* Ag7ZrF15 [Cm, No. 8]: DFT (r2SCAN) largest atomic moment 0.52 μB, magnetisation 0.00 T
* TaTeSe [P63mc]: r²SCAN+D4 (remark: the magnetic order is undecided) largest atomic moment 0.40 μB, magnetisation 0.12 T, size of the spin polarisation at Fermi level 30 %, lead of parallel spins over the best other order 0.0 meV per magnetic atom